Simulation summary

DLPNO-CCSD(T)/CBS//B3LYP-D4 plus ωB97M-V/SMD solvation predicts that aqueous Si-O scission with OH⁻ as the etching species (SiF3-OSiH3 cluster for SiO2) (with 3 extra explicit water molecules and 1 M etchant, via an associative route) (remark: this method missed its lab check; the change with temperature is unreliable) has a log10 of the Eyring rate per bond in s⁻¹ (80 °C, 1 mol/L of etchant) of 0.9.
r2SCAN-D4/SMD//B3LYP-D4 predicts that the oxidation of the Ge–H bond in the germanium cluster model GeH(GeH3)2-H by HO2⁻ in water (concerted oxidation with 6 additional explicit waters, etchant concentration 1 mol L⁻¹) (remark: this method missed its lab check; the change with temperature is unreliable; ωB97M-V's barriers for Ge and SiGe are far above those from measured etch rates) has a log10 of the Eyring rate per bond in s⁻¹ (80 °C, 1 mol/L of etchant) of 0.4.
r2SCAN-D4/SMD//B3LYP-D4 gives Si–C bond cleavage in the SiC or SiCO cluster model Si(OH)3-C(SiH3)3 by F⁻ in aqueous solution (with 3 extra explicit water molecules and 1 M etchant, via an associative route) (remark: this method missed its lab check; the change with temperature is unreliable) a log10 of the Eyring rate per bond in s⁻¹ (80 °C, 1 mol/L of etchant) of 1.4.
r2SCAN-D4/SMD//B3LYP-D4 gives the reaction SiH2(OH)-SiH2OH + H2O (Si-Si cleavage, aqueous, Si cluster model) (3 additional explicit water molecules, pure water, associative mechanism) (remark: this method missed its lab check; the change with temperature is unreliable) a log10 of the Eyring rate per bond in s⁻¹ (80 °C, in pure water) of -4.0 and a log10 of the Eyring rate per bond in s⁻¹ (160 °C, in pure water) of -2.4.
r2SCAN-D4/SMD//B3LYP-D4 gives the aqueous cleavage of the Si-O bond of Si(OH)F2-OH by water (3 further explicit waters, in pure water, associative path) (remark: this method missed its lab check; the change with temperature is unreliable; a lower path may exist) a log10 of the Eyring rate per bond in s⁻¹ (80 °C, in pure water) of 2.9 and a log10 of the Eyring rate per bond in s⁻¹ (160 °C, in pure water) of 3.2.
PBE0-D3(BJ)/SMD//B3LYP-D4 predicts that the oxidation of the Ge–H bond in the SiGe cluster model GeH(SiH3)2–H by H2O2 in aqueous solution (concerted oxidation with 3 additional explicit waters, etchant concentration 1 mol L⁻¹) (remark: this method missed its lab check; the change with temperature is unreliable; B3LYP-D4 and ωB97M-V disagree, so the saddle may be misplaced; ωB97M-V's barriers for Ge and SiGe are far above those from measured etch rates) has a log10 of the Eyring rate per bond in s⁻¹ (80 °C, 1 mol/L of etchant) of -7.2.
ωB97M-V/C-PCM//B3LYP-D4 predicts that the aqueous cleavage of the Si-N bond of Si(NHSiH3)2F-NHSiH3 (a cluster model of silicon nitride) by H2O2 (keeping its O-O bond) (with 3 extra explicit water molecules and 1 M etchant, via an associative route) (remark: this method missed its lab check; the change with temperature is unreliable; ωB97M-V's Si-N barriers are far below those from measured etch rates) has a log10 of the Eyring rate per bond in s⁻¹ (80 °C, 1 mol/L of etchant) of -0.9.
ωB97M-V/C-PCM//B3LYP-D4 predicts that the breaking of the Si-N bond of the SiN_x model cluster Si(NHSiH3)(NH2)2-NHSiH3 by the HF/H3O⁺ pair in water (3 extra explicit H2O, [preassociated etchant] = 1 M, associative mechanism) (remark: this method missed its lab check; the change with temperature is unreliable; probably overstates the barrier, as another protonated group would leave first; ωB97M-V's Si-N barriers are far below those from measured etch rates) has a log10 of the Eyring rate per bond in s⁻¹ (80 °C, 1 mol/L of preassociated etchant) of 3.5.
r2SCAN-D4/SMD//B3LYP-D4 gives the aqueous cleavage of the Si-O bond of Si(CH3)3-OSi(OH)3 (a cluster model of a silylated oxide or low-k film) by acetic acid (with 3 extra explicit water molecules and 1 M etchant, via an associative route) (remark: this method missed its lab check; the change with temperature is unreliable) a log10 of the Eyring rate per bond in s⁻¹ (80 °C, 1 mol/L of etchant) of -5.9.
ωB97M-V/C-PCM//B3LYP-D4 gives the aqueous cleavage of the Ga-O bond of Ga(OH)2(H2O)-OIn(OH)2(H2O) (a cluster model of an oxide of In, Ga, Zn or Sn, such as IGZO or ITO) by H2O2 (keeping its O-O bond) (with 3 extra explicit water molecules and 1 M etchant, route where the new group first attaches to the metal) (remark: this method missed its lab check; the change with temperature is unreliable; the metal has fewer neighbors than in many solids, so may react far more easily than its film; the metal may hold too few waters; ωB97M-V's barriers on metals are below measured ones; forms with a further bridge, which can be much lower, were left out) a log10 of the Eyring rate per bond in s⁻¹ (80 °C, 1 mol/L of etchant) of 6.4.
PBE0-D3(BJ)/SMD//B3LYP-D4 predicts that Zr-O bond breaking by HCl(aq) in ZrO2 modeled as a Zr(OH)3-OZr(OH)3 cluster (with 3 extra waters treated explicitly, 1 mol L⁻¹ preassembled etchant, metal first coordinates the incoming group) (remark: this method missed its lab check; the change with temperature is unreliable; the metal has fewer neighbors than in many solids, so may react far more easily than its film; the metal may hold too few waters; ωB97M-V's barriers on metals are below measured ones; forms with a further bridge, which can be much lower, were left out) has a log10 of the Eyring rate per bond in s⁻¹ (80 °C, 1 mol/L of preassociated etchant) of 6.7.
ωB97M-V/C-PCM//B3LYP-D4 predicts that the aqueous cleavage of the Ge-H bond of Ge(GeH3)3-H (a cluster model of germanium) by water (3 further explicit waters, in pure water, direct path with no adduct) (remark: this method missed its lab check; the change with temperature is unreliable; ωB97M-V's barriers for Ge and SiGe are far above those from measured etch rates) has a log10 of the Eyring rate per bond in s⁻¹ (80 °C, in pure water) of -19.8 and a log10 of the Eyring rate per bond in s⁻¹ (160 °C, in pure water) of -15.4.
ωB97M-V/C-PCM//B3LYP-D4 predicts that the attack of F⁻(aq) that cleaves the Sn–O linkage in Sn(OH)3–OSi(OH)3 (a molecular model of tin silicate) (with 3 extra explicit water molecules and 1 M etchant, route where the new group first attaches to the metal) (remark: this method missed its lab check; the change with temperature is unreliable; the metal has fewer neighbors than in many solids, so may react far more easily than its film; the metal may hold too few waters; ωB97M-V's barriers on metals are below measured ones; forms with a further bridge, which can be much lower, were left out) has a log10 of the Eyring rate per bond in s⁻¹ (80 °C, 1 mol/L of etchant) of 7.8.
PBE0-D3(BJ)/SMD//B3LYP-D4 gives the aqueous cleavage of the Si-Sb bond of SiH2(OH)-SbH2 (a cluster model of antimony-doped silicon) by F⁻ (with 3 extra explicit water molecules and 1 M etchant, via an associative route) (remark: this method missed its lab check; the change with temperature is unreliable) a log10 of the Eyring rate per bond in s⁻¹ (80 °C, 1 mol/L of etchant) of 4.4.
r2SCAN-D4/SMD//B3LYP-D4 gives Si-N bond breaking by H2O (aqueous, Si3N4 cluster model Si(OH)3-N(SiH3)2) (3 additional explicit water molecules, pure water, associative mechanism) (remark: this method missed its lab check; the change with temperature is unreliable; ωB97M-V's Si-N barriers are far below those from measured etch rates) a log10 of the Eyring rate per bond in s⁻¹ (80 °C, in pure water) of -1.8 and a log10 of the Eyring rate per bond in s⁻¹ (160 °C, in pure water) of -1.0.
r2SCAN-D4/SMD//B3LYP-D4 gives the aqueous cleavage of the Si-C bond of Si(OH)3-CH3 (a cluster model of a low-k organosilicate) by water (helped by ethylenediamine) (3 further explicit waters, etchant at 1 mol/L, associative path) (remark: this method missed its lab check; the change with temperature is unreliable) a log10 of the Eyring rate per bond in s⁻¹ (80 °C, 1 mol/L of etchant) of -10.3.
ωB97M-V/C-PCM//B3LYP-D4 predicts that the aqueous reaction of water with the SiCN model cluster Si(CH3)2(NH2)-NHSiH3 that breaks the Si–N bond (3 additional explicit water molecules, pure water, direct pathway without an adduct) (remark: this method missed its lab check; the change with temperature is unreliable; a lower path may exist; ωB97M-V's Si-N barriers are far below those from measured etch rates) has a log10 of the Eyring rate per bond in s⁻¹ (80 °C, in pure water) of -8.0 and a log10 of the Eyring rate per bond in s⁻¹ (160 °C, in pure water) of -5.8.
DLPNO-CCSD(T)/CBS//B3LYP-D4 plus ωB97M-V/SMD solvation predicts that the aqueous cleavage of the Si-O bond of Si(NH2)(OH)2-OSiH3 (a cluster model of silicon oxynitride) by F⁻ (3 further explicit waters, etchant at 1 mol/L, associative path) (remark: this method missed its lab check; the change with temperature is unreliable) has a log10 of the Eyring rate per bond in s⁻¹ (80 °C, 1 mol/L of etchant) of 1.6.
ωB97M-V/C-PCM//B3LYP-D4 predicts that acid hydrolysis of the Si–O bond in Si(OH)3-OHf(OH)3 (hafnium silicate cluster model) with H3O⁺ in aqueous solution (with 3 extra explicit water molecules and 1 M etchant, via an associative route) (remark: this method missed its lab check; the change with temperature is unreliable; the metal has fewer neighbors than in many solids, so may react far more easily than its film; the metal may hold too few waters; forms with a further bridge, which can be much lower, were left out) has a log10 of the Eyring rate per bond in s⁻¹ (80 °C, 1 mol/L of etchant) of 1.5 and a log10 of the Eyring rate per bond in s⁻¹ (160 °C, 1 mol/L of etchant) of 3.5.
LC-ωPBE-D3(BJ)/SMD//B3LYP-D4 predicts that the aqueous Si(SiH3)(OH)2-SiH3 + H2O reaction assisted by HF (Si–Si cleavage in a cluster model of silicon) (3 extra explicit H2O, [etchant] = 1 M, direct route, no adduct) (remark: this method missed its lab check; the change with temperature is unreliable) has a log10 of the Eyring rate per bond in s⁻¹ (80 °C, 1 mol/L of etchant) of -5.6.
ωB97M-V/C-PCM//B3LYP-D4 predicts that the aqueous cleavage of the Si-C bond of Si(OSiH3)3-CH3 (a cluster model of a low-k organosilicate) by water (3 further explicit waters, in pure water, associative path) (remark: this method missed its lab check; the change with temperature is unreliable) has a log10 of the Eyring rate per bond in s⁻¹ (80 °C, in pure water) of -20.3 and a log10 of the Eyring rate per bond in s⁻¹ (160 °C, in pure water) of -16.1.
r2SCAN-D4/SMD//B3LYP-D4 predicts that Si-N bond scission by aqueous H3PO4 in Si(OH)3-NH2 (a model cluster for Si3N4) (1 further explicit water, etchant at 1 mol/L, associative path) (remark: this method missed its lab check; the change with temperature is unreliable; ωB97M-V's Si-N barriers are far below those from measured etch rates) has a log10 of the Eyring rate per bond in s⁻¹ (80 °C, 1 mol/L of etchant) of 9.3 and a log10 of the Eyring rate per bond in s⁻¹ (160 °C, 1 mol/L of etchant) of 10.2.
LC-ωPBE-D3(BJ)/SMD//B3LYP-D4 gives the aqueous reaction Si(CH3)2(OH)-OSi(OH)3 + H2O (Si–O cleavage, low-k organosilicate cluster model) (3 additional explicit water molecules, pure water, associative mechanism) (remark: this method missed its lab check; the change with temperature is unreliable) a log10 of the Eyring rate per bond in s⁻¹ (80 °C, in pure water) of -8.0 and a log10 of the Eyring rate per bond in s⁻¹ (160 °C, in pure water) of -5.9.
ωB97M-V/C-PCM//B3LYP-D4 predicts that the aqueous-phase reaction of F⁻ with Si(SiH3)2(OH)-SiH3 (Si cluster model) that breaks the Si-Si bond (with 2 extra explicit water molecules and 1 M etchant, via an associative route) (remark: this method missed its lab check; the change with temperature is unreliable) has a log10 of the Eyring rate per bond in s⁻¹ (80 °C, 1 mol/L of etchant) of 5.6.